Simulation summary

| Crystal | Case | Functional | Remark | Uptake rate ratio, Ru(0001) versus H-terminated SiC (log10), at 150 °C | Uptake rate ratio, Ru(0001) versus H-terminated SiC (log10), at 250 °C | Uptake rate ratio, Ru(0001) versus H-terminated SiC (log10), at 350 °C |
|---|---|---|---|---|---|---|
| bare Ru(0001) versus 4H-SiC(0001), with one H on each top Si atom | initial uptake of tricarbonyl(2,3-dimethylbutadiene)ruthenium with no inhibitor, at 10 Pa precursor | transition-state theory on optB88-vdW//r2SCAN+rVV10 (no better than guessing on published processes) | r2SCAN+rVV10 missed its lab check on sticking probabilities; first steps on ideal surfaces, not a film's selectivity; this approach missed its lab check on selectivity; uptake on Ru(0001) may be too high | 17.1 | 14.6 | 12.9 |